Simulation summary

* NiHf4S8 in No. 12: r2SCAN average atomic basin volume of nickel from Bader analysis 11.2 Å3, average atomic basin volume of hafnium from Bader analysis 12.2 Å3, average atomic basin volume of sulfur from Bader analysis 24.9 Å3
* Mg2Sb in P4/nmm: r2SCAN interband part of Im ε(ω) at a photon energy of 3 eV 17, interband part of Im ε(ω) at a photon energy of 5 eV 6.1